First-principles data

crystal	system	method	remark	result
Pt5Se4 (001) (P2_1/c)/CaF2 (110) (Fm-3m) interface	-	r²SCAN+rVV10 with HSE06 band edges	this method failed a lab check: a barrier's change between two metals on one substrate	electron barrier 5.14 eV; hole barrier 4.36 eV
BeP2 (11-1) (C2/c)/KLaO2 (0001) (R-3m) interface	-	r²SCAN+rVV10	-	work of separation 0.31 J/m²; shortest distance across 3.40 Å; interface dipole 2.52 eV
P4/mmm MnIr(112) on P2/c InTaO4(110)	-	r²SCAN+rVV10 with HSE06 band edges	this method failed a lab check: a barrier's change between two metals on one substrate	electron barrier 1.66 eV; hole barrier 3.70 eV
Ir2P (111) (Fm-3m)/Be2C (111) (Fm-3m) interface	-	r²SCAN+rVV10 with HSE06 band edges	this method failed a lab check: a barrier's change between two metals on one substrate	electron barrier 1.51 eV; hole barrier 0.39 eV
P6/mmm YGa2(10-11) on Aem2 Ta3S2(010)	-	r²SCAN+rVV10	-	work of separation 0.85 J/m²; shortest distance across 2.39 Å; contact potential -0.78 eV
crystalline IrNi in contact with amorphous HfSiO4, interfacial oxygen 4.5 nm⁻²	-	r²SCAN with HSE06 band edges	a learned potential made the glass; doubtful	hole barrier 2.91 eV
amorphous Si0.7P0.3O2.15/GaN	-	r²SCAN with hybrid band edges	a learned potential made the glass; this method failed a lab check: barrier for electrons	electron barrier 4.385 eV
junction between LaAlxIn1−xO3 (x = 0.5) and SrSnxTi1−xO3 (x = 0.25), pseudomorphic on LaAl0.5In0.5O3(001)	-	a dielectric-dependent hybrid + SOC	-	hole barrier from the first layer into the second -0.007 eV; theoretical first layer's gap 6.271 eV; theoretical second layer's gap 3.750 eV
MoxW1−xTe2 (x = 0.5)/ZrS2 vdW heterojunction	-	r²SCAN+rVV10	unreliable, as it has next to no gap	binding energy 15.86 meV/Å²; spacing 3.581 Å; interface dipole -0.269 eV
MoO2 (−101) (tugarinovite type) with an Ag (001) overlayer	-	r²SCAN+rVV10	-	work of separation 0.85 J/m²; work of adhesion (at most twice the metal's surface energy) 0.85 J/m²; contact angle 110 degrees; spacing 2.08 Å
Mo3Os/ZnO (10-10)	-	r2SCAN	-	interface energy 1.75 J/m²
Ga-doped TiSi(010)/Si(110) interface (Ga on Si site)	1.59 x 10^14 cm^-2	HSE06	an idealized interface; the same calculation in r2SCAN failed its lab check	shift of the electron barrier (doped less clean) 0.13 eV